[r2SCAN] WMo2VSe8 (Pmm2), neutral H interstitial (H_i), 24-atom cell: average DOS within approximately ±0.4 eV of the Fermi level = 0.232 states/eV per atom